formation of Ga(GeH2F)F2 from GaF3 and GeH2 via gas-phase insertion
functional: ωB97X-D3(BJ)
entropy change of the reaction at 298 K and 1 bar: -138.1 J/(mol K)
vibrational zero-point term in ΔrH: 14.7 kJ/mol

reaction BCl3(g) + Si2H6(g) → BCl2SiH3(g) + SiH3Cl(g)
functional: ωB97X-D3(BJ)
entropy change of the reaction at 298 K and 1 bar: 19.3 J/(mol K)

the gas-phase ligand exchange Hf(CH3)Cl3 + Al(CH3)3 → Hf(CH3)2Cl2 + Al(CH3)2Cl
functional: ωB97X-D3(BJ)
entropy change of the reaction at 298 K and 1 bar: 16.6 J/(mol K)
vibrational zero-point term in ΔrH: -1.8 kJ/mol

the gas-phase silylation Pt(acac)2 + SiH2Cl2 → Pt(SiHCl2)(acac) + Hacac, Hacac: acetylacetone (enol), acac: acetylacetonate
functional: ωB97X-D3(BJ)
remark: an atom bridges the metal and another atom in the product
entropy change of the reaction at 298 K and 1 bar: 42.6 J/(mol K)
vibrational zero-point term in ΔrH: 2.3 kJ/mol

vapor-phase ligand metathesis of SiHI2CH3 with Al(CH3)3 giving SiI2(CH3)2 and AlH(CH3)2
functional: ωB97X-D3(BJ)
entropy change of the reaction at 298 K and 1 bar: -7.3 J/(mol K)
vibrational zero-point term in ΔrH: -0.5 kJ/mol

AlH2F + H2 → AlH3 + HF (gas-phase protonolysis)
functional: ωB97X-D3(BJ)
entropy change of the reaction at 298 K and 1 bar: 9.3 J/(mol K)
vibrational zero-point term in ΔrH: 6.4 kJ/mol

gas-phase oxidative-addition pathway from RhCl3 + GeH4 to RhH(GeH3)Cl3
functional: ωB97X-D3(BJ)
remark: a ground state's spin is unsure; a species has a lower, rearranged form
entropy change of the reaction at 298 K and 1 bar: -137.1 J/(mol K)
vibrational zero-point term in ΔrH: 8.3 kJ/mol

the gas-phase ligand exchange VOCl3 + SiH3N(CH3)2 → VO(N(CH3)2)Cl2 + SiH3Cl
functional: ωB97X-D3(BJ)
entropy change of the reaction at 298 K and 1 bar: -9.4 J/(mol K)
vibrational zero-point term in ΔrH: 0.2 kJ/mol

vapor-phase ligand metathesis of IrCl3 with Al(C2H5)3 giving Ir(C2H5)Cl2 and Al(C2H5)2Cl
functional: ωB97X-D3(BJ)
remark: a species has a lower, rearranged form
entropy change of the reaction at 298 K and 1 bar: 5.8 J/(mol K)
vibrational zero-point term in ΔrH: 4.3 kJ/mol

gas-phase oxidative addition TaHCp2 + CH3OH → TaH2(CH3O)Cp2
functional: ωB97X-D3(BJ)
remark: the path may end in a higher isomer of the product
entropy change of the reaction at 298 K and 1 bar: -179.7 J/(mol K)
vibrational zero-point term in ΔrH: 4.4 kJ/mol

gas-phase reaction Si(OCH3)3(CH2CH2CH3) + SiH3NHSiH3 → Si(OCH3)2(N(SiH3)2)(CH2CH2CH3) + CH3OH, second reactant: a molecular model of an imide bridge; surface modeled: silicon nitride
functional: ωB97X-D3(BJ)
entropy change of the reaction at 298 K and 1 bar: -23.3 J/(mol K)

protonolysis reaction AlCl3 + CH3C(O)OH → Al(CH3C(O)O)Cl2 + HCl in the gas phase
functional: ωB97X-D3(BJ)
entropy change of the reaction at 298 K and 1 bar: -30.2 J/(mol K)
vibrational zero-point term in ΔrH: -10.3 kJ/mol

the gas-phase protolysis V(N(CH3)2)4 + CH3OH → V(N(CH3)2)3(CH3O) + HN(CH3)2
functional: ωB97X-D3(BJ)
entropy change of the reaction at 298 K and 1 bar: 29.4 J/(mol K)
vibrational zero-point term in ΔrH: 2.9 kJ/mol

vapor-phase protonolysis Rh(C5H4Et)(CO)2 + HBr → RhBr(CO)2 + C5H5Et, EtCpH: 1-ethylcyclopentadiene
functional: ωB97X-D3(BJ)
entropy change of the reaction at 298 K and 1 bar: 44.7 J/(mol K)
vibrational zero-point term in ΔrH: 8.9 kJ/mol

the gas-phase silylation Al(CH3)3 + Si2Cl6 → Al(SiCl3)(CH3)2 + SiCl3CH3
functional: ωB97X-D3(BJ)
entropy change of the reaction at 298 K and 1 bar: 15.9 J/(mol K)
vibrational zero-point term in ΔrH: 4.5 kJ/mol

CrO2Cl2 + CH3OH → CrO2(CH3O)Cl + HCl (gas-phase protonolysis)
functional: ωB97X-D3(BJ)
entropy change of the reaction at 298 K and 1 bar: -9.0 J/(mol K)
vibrational zero-point term in ΔrH: -9.9 kJ/mol